Calculations on Zn diffusion in bulk bcc Mo with RPBE (remark: the same calculation in r2SCAN missed its lab check) yield an activation energy including any defect formation of 3.92 eV.
With r2SCAN meta-GGA, we obtain for a Ga atom (bonded to 4 O; 3.25 Å from the defect) at an O vacancy (charge +2; the missing O was bonded to 2 In and 1 Ga; nearest metals Ga at 2.0 Å, In at 2.4 Å, In at 2.4 Å, Zn at 3.1 Å and Ga at 3.3 Å) in amorphous In-Ga-Zn oxide (In:Ga:Zn = 2:1:2) (remark: not checked against measurements; a learned potential made the glass; without the cell's charged background, about 0.2 eV higher per unit of positive charge; with the core hole its sign may differ) an initial-state Ga 1s binding-energy shift (relative to its element's mean in the defect-free film) of 0.64 eV and an initial-state Ga 1s binding-energy shift (relative to the same atom without the defect) of 0.17 eV.
Calculations on an O atom (bonded to 1 Ga and 2 Zn; 2.89 Å from the defect) at an O vacancy with one H 2.2 Å away (charge -1; as H on metal; the missing O was bonded to 2 Ga and 2 Zn; the metals nearest to the vacant site are Ga at 1.4 Å, Ga at 1.6 Å, Zn at 2.1 Å, Zn at 2.6 Å and Zn at 2.7 Å) in amorphous Ga-Zn oxide (Ga:Zn = 1:1) with LAK on r²SCAN geometries (remark: such values missed their lab check; a learned potential made the glass; metals trap two of the electrons) yield a quadrupole coupling C_Q of ¹⁷O of -4.07 MHz.
With HSE06 on r²SCAN geometries, we obtain for an O atom (bonded to 2 In, 1 Ga and 1 Zn; to 1 In, 1 Ga and 1 Zn without the defect; 3.74 Å from the defect) at interstitial H (charge -1; as a hydroxyl; nearest metals Zn at 2.4 Å, In at 2.5 Å, In at 2.5 Å, Ga at 2.7 Å and Ga at 2.7 Å) in amorphous multicomponent oxide with In, Ga and Zn cations in a mole ratio of 2:3:1 (remark: such values missed their lab check; a learned potential made the glass; metals trap two of the electrons, and in HSE06 such forms are almost never as stable as charge +1) a quadrupole coupling C_Q of ¹⁷O of -4.49 MHz.
With PBEsol on HSE06 geometries, we obtain for Hf on Si's site next to Sn on Si's site in α-quartz SiO2 (P3221) (charge +1, spin 1/2, about C1 symmetry, nucleus: Si with 4 O at 1.59 to 1.63 Å, 3.71 Å from the atom with the most spin, mean of 2 alike) (remark: the isotropic part lacks core polarization) an isotropic ²⁹Si hyperfine coupling a of 3.36 MHz and an axial ²⁹Si hyperfine coupling b (A∥ = a + 2b) of -0.41 MHz.
With r²SCAN+rVV10, we obtain for one NH3 molecule in a-SiOₓ (x = 1.75, Si40O70 model) (at one cell's bottleneck, in a ring of 7 Si and 7 O atoms, centred 1.78 Å from the nearest atom of the undisturbed glass, closest contact N to Si 1.93 Å, at the transition state) (remark: the glass is a bond-switching model) a Bader charge of the molecule of 0.05 e, a longest bond length in the molecule of 1.024 Å, a largest displacement of an atom of the glass of 0.81 Å and a strain energy of the glass of 2.27 eV.
Calculations on substitutional S on the As site (S_As) in zincblende AlAs (F-43m) (lowest formation energy configuration for each q) with HSE06 hybrid DFT (remark: not checked against measurements) yield an isotropic principal value of the elastic dipole (positive if it expands the crystal) (charge +1, Fermi level at the valence band top) of -2.7 eV.
With TASK, we obtain for interstitial H near the interfaces of the HfO2/SiO2/Si(110) structure (1.2 Å into the Si from interface 1, the upper (110) face of Si against SiO2, bonded to 1 O at charge +1, bonded to 1 Si at charge -1) (remark: one site in one model; its depth differs with its charge; the same calculation in HSE06 missed its lab check) an effective correlation energy U (charge 0) of -0.14 eV.